1. MnPd$_8$ [I4/mmm]: HSEsol density of states within about 0.2 eV of the Fermi energy 0.447 states/eV per atom, spin polarization P close to the Fermi level -56.54 %, max. atomic spin moment m$_s$ 4.388 μB